AuAl2 (purple plague) (space group No. 225), free-standing (100) slab, 1.1 nm thick,, 7 atomic layers thick, Al-terminated top and bottom, current in the [011] direction at 300 K by PBEsol on rescaled r²SCAN geometries (remark: not checked against measurements) → ballistic conductance per width 10.4 G₀/nm, ballistic conductance per cross-sectional area 0.731 ×10¹⁵ S/m², ratio to the bulk's ballistic conductance per area 1.02, ratio to the bulk's conductivity (at the same constant relaxation time) 0.878
gaseous CHFClBr, name: bromochlorofluoromethane by binary-encounter-Bethe (BEB) theory on Hartree-Fock orbitals with an ωB97M-V threshold (remark: this method missed its lab check) → peak total electron-impact ionization cross section 9.44 Å²
the reaction Al(CH3)3* → Al(CH3)2* + CH3* on Rh(211) precovered with 5.6 Cl per nm², 1.07 nm² cell by rev-vdW-DF2 (remark: this method missed its lab check on clean surfaces' barriers; a bond is so stretched that an adsorbate may be little more than its pieces; an adsorbed state may be short-lived; it may split as it lands; the saddle has no imaginary mode on a rigid slab; the layer rearranges into a higher form than its reference, and a lower one may exist) → activation barrier from the adsorbed reactant 0.07 eV
gaseous S(OH)(OtBu)⁻, doublet, rearranged, anion of: (tert-butoxo)(hydroxo)sulfur by ωB97X-D3(BJ) → zero-point energy 3.803 eV
gas-phase abstraction Ru(C2H5)Cp(CO)2 + O → Ru(C2H4)Cp(CO)2 + OH by PW6B95-D3(BJ)//ωB97X-D3(BJ) (remark: the same calculation in ωB97M-V missed its lab check on transition metals' reaction enthalpies) → reaction enthalpy at 298 K -54.2 kJ/mol
Ti2AlC (space group No. 194), Au(C) defect by optB86b-vdW on r²SCAN geometries (remark: not checked against measurements) → solution energy (against bulk Au and diamond) 6.12 eV
α-alumina, N(O)–Mg(Al) complex, charge 0, spin 1, about C1 symmetry, nucleus: O with 4 Al at 1.86 to 1.99 Å, 2.58 Å from the atom with the most spin by HSE06 → isotropic ¹⁷O hyperfine coupling a -6.25 MHz, axial ¹⁷O hyperfine coupling b (A∥ = a + 2b) -4.97 MHz, quadrupole coupling eQVzz/h of ¹⁷O 1.99 MHz, field-gradient asymmetry η 0.41, net spin on the atom (in its Voronoi cell) 0.051 electrons, net s spin on the atom (in its PAW sphere) 0.002 electrons
bare wurtzite ZnO(10-10), O atom (bonded to H and C, and to Zn of the surface; donating an H bond to O) of intact adsorbed MeOH, coverage 0.75 per nm² by PBEsol ΔSCF on r²SCAN+rVV10 geometries → core-level O 1s binding energy (from the vacuum level of the adsorbate-free surface, calibrated to one measured line) 538.08 eV, core-level O 1s binding-energy shift (relative to the substrate's own line) 2.46 eV
amorphous In2O3, O atom (of a hydroxyl; neighbours In at 2.17 Å (which has 4 O), In at 2.19 Å (6 O); H at 0.975 Å; 0.97 Å from the defect) at interstitial H (charge -1; as a hydroxyl; nearest metals In at 2.5 Å, In at 2.6 Å, In at 2.7 Å, In at 2.9 Å and In at 3.0 Å) by r2SCAN (remark: not checked against measurements; a learned potential made the glass; it may ionize in a larger cell; metals trap two of the electrons, and in HSE06 such forms are almost never as stable as charge +1; without the cell's charged background, about 0.2 eV higher per unit of positive charge; with the core hole its sign may differ) → initial-state O 1s binding-energy shift (relative to its element's mean in the defect-free film) 0.70 eV, initial-state O 1s binding-energy shift (relative to the same atom without the defect) 1.47 eV
amorphous multicomponent oxide with In, Ga and Zn cations in a mole ratio of 5:1:3, O atom (bonded to 2 In and 1 Ga at 1.83 to 2.18 Å), defect-free, melt-quenched sample 5 by HSE06 on r²SCAN geometries (remark: such values missed their lab check; a learned potential made the glass) → quadrupole coupling C_Q of ¹⁷O 5.67 MHz
GaP (gallium phosphide) (space group No. 216), Te_P at the P core of the Lomer edge dislocation, Burgers vector 1/2⟨110⟩, line along ⟨110⟩, glide plane (001), core structure: 5/7 ring, one defect per 15.4 Å of line by r2SCAN (remark: this method missed its lab check in Si; may be much too strong, as the cell's other dislocations add to the shear; includes the potential of a charged line, which depends on the cell; the crystal between the cell's cores is strongly sheared) → binding energy to the dislocation (positive if they attract, Fermi level 1.14 eV above the valence band) 0.43 eV
acetic acid adsorbed on AlN(10-10), with one F on each top Al and one H on each top N, undissociated, 1.08 molecules/nm² by HSE06-D3//r²SCAN+rVV10 (remark: not checked against measurements) → adsorption energy (negative if bound) -0.88 eV
CoCl2(10-14) with a single extra CoCl2 formula unit, reaction Co(NH3)* + NH3(g) → Co(NH3)2* at the added Co atom (originally bonded to 4 Cl), surface unit cell of 1.49 nm² by ωB97M-V//r²SCAN+rVV10 (remark: not checked against measurements) → reaction energy of the ligand's uptake -1.05 eV
Mg_1 on Pd(100) by r²SCAN+rVV10 (remark: this method missed its lab check on barriers; the slab's magnetism may be an artefact) → hopping diffusion barrier in the easiest direction 0.648 eV, barrier for exchange with a surface atom 1.117 eV
β-gallium oxide (space group No. 12), Zn(Ga)–N(O) complex, lowest-energy configuration for each charge state by HSE06 (remark: the pair may not be bound; not checked against measurements) → relaxation volume (charge -1, Fermi level at the valence band top) 6.1 Å³, relaxation volume (charge -1, Fermi level at the conduction band bottom) -1.3 Å³
2H-molybdenum ditelluride (space group No. 194), Ta(i) defect by HSE06 → distance from the Ta atom to its nearest neighbour, Mo (charge +1) 2.62 Å, distance from the Ta atom to its nearest neighbour, Mo (charge 0) 2.62 Å, distance from the Ta atom to its nearest neighbour, Mo (charge -1) 2.62 Å